{"formula": "NbAlCa₂O₆", "sg": "Fm3̄m", "xc": "SevenNet-l3i5 (machine-learned potential)", "polycrystalline shear modulus in the Voigt-Reuss-Hill approximation [GPa]": 91.57, "Young's modulus (Voigt–Reuss–Hill average) [GPa]": 234.1, "elastic stiffness coefficient c11 [GPa]": 297.1, "elastic stiffness coefficient c12 [GPa]": 115.4, "elastic stiffness coefficient c44 [GPa]": 92.04, "Poisson's ratio (Hill)": 0.278}
{"formula": "SrRb₂F₂I₂", "sg": "I4/mmm", "case": "using the Rb₂CaF₂I₂ cell parameters", "xc": "SevenNet-0 (machine-learned potential)", "polycrystalline shear modulus in the Voigt-Reuss-Hill approximation [GPa]": 11.03, "Young's modulus (Voigt–Reuss–Hill average) [GPa]": 28.44, "elastic stiffness coefficient c11 [GPa]": 57.87, "elastic stiffness coefficient c12 [GPa]": 24.50, "elastic stiffness coefficient c13 [GPa]": 9.54, "elastic stiffness coefficient c33 [GPa]": 24.64}
{"formula": "EuI₂", "sg": "Pnma", "xc": "CHGNet 0.3.0 (machine-learned potential)", "polycrystalline shear modulus in the Voigt-Reuss-Hill approximation [GPa]": 4.32, "Young's modulus (Voigt–Reuss–Hill average) [GPa]": 11.73, "Poisson's ratio (Hill)": 0.356, "polycrystalline longitudinal sound velocity [km s⁻¹]": 1.940, "polycrystalline transverse sound velocity [km s⁻¹]": 0.916, "Debye temperature Θ_D from the average sound velocity [K]": 87.21}
{"formula": "RhSeBr", "sg": "P3m1", "case": "using the RhTeBr cell parameters", "xc": "rev-vdW-DF2", "polycrystalline shear modulus in the Voigt-Reuss-Hill approximation [GPa]": 12.91, "Young's modulus (Voigt–Reuss–Hill average) [GPa]": 29.59, "elastic stiffness coefficient c11 [GPa]": 81.56, "elastic stiffness coefficient c12 [GPa]": 14.71, "elastic stiffness coefficient c13 [GPa]": 2.26}